Simulation summary

## bare TiN(100), one impact of a neutral 50 eV Ar atom, incident at 75° from the normal, on a line that passes 1.63 Å from N at the top and 1.45 Å from Ti 0.2 Å below the top, slab at 0 K
r2SCAN molecular dynamics results
remark: one trajectory, not a mean
max. Ar depth relative to the highest host atom (positive below, negative above): -1.76 Å
minimum projectile–N distance along the trajectory: 1.98 Å
minimum projectile–Ti distance along the trajectory: 2.09 Å
maximum recoil energy of any Ti target atom: 0.63 eV
maximum recoil energy of any N target atom: 1.58 eV

## Br-Si(100)(2×1) with one Si-Br bond on each dimer atom, one impact of a neutral 25 eV Ar atom, normal incidence (polar angle 0°), aim point 0.1 Å from the centre of the widest inter-atomic gap at the top, impact parameters 1.90 Å to Si 1.2 Å below the top and 0.15 Å to Si 2.5 Å below the top, slab temperature 0 K
r2SCAN molecular dynamics results
remark: the slab is thin for this impact; one trajectory, not a mean
max. Ar depth relative to the highest host atom (positive below, negative above): 4.20 Å